| Crystal | System | Theory | Remark | Share of the conduction band edge on W [%] | Spin splitting of the conduction band edge (minority minus majority) [eV] |
|---|---|---|---|---|---|
| rutile GeO2:W (P42/mnm) with W_Ge on 6.25% of Ge sites, 2.2×10²¹ cm⁻³ | q = 0 dopants in a periodic supercell, undoped-host r2SCAN lattice parameters, site symmetry D2h, scalar-relativistic | DFT (r2SCAN) | not checked against measurements; another form is close in energy, and other methods may prefer it; dopant states pin the Fermi level, so the carrier count is an estimate | 1.0 | 0.032 |